Simulation summary

Q: What does MACE-MPA-0 (machine-learned potential) give for ordered Zr0.5Ti0.5Ir3 in No. 225 (1 + 1 superlattice)?
A: The compression modulus is 289 GPa.

Q: What does PET-OMat-S (machine-learned potential) give for AuPt4Ru in No. 38?
A: The compression modulus is 221 GPa.

Q: What does AFQMC give for zinc-blende ZnS?
A: The compression modulus is 77 GPa.
When it is measured, the bulk modulus is 75 GPa (zincblende).

Q: What does PET-MAD-S 1.6 (machine-learned potential) give for Sn2Au3Ag3 in No. 31 (2 + 2 superlattice)?
A: The compression modulus is 84 GPa.

Q: What does DFT (PBEsol) give for ordered In0.5Ga0.5P in No. 156 (1 + 1 superlattice)?
A: The compression modulus is 73 GPa.

Q: What does PET-OMat-S (machine-learned potential) give for Zn2NaCsAs2 in No. 99?
A: The compression modulus is 23 GPa.

Q: What does MACE-MPA-0 (machine-learned potential) give for ZrSnGe2O8 in Cmmm (1 + 1 superlattice)?
A: The compression modulus is 193 GPa.

Task: estimate the optPBE-vdW result for AlAuPt in No. 65 (1 + 1 superlattice).
Answer: compression modulus 141 GPa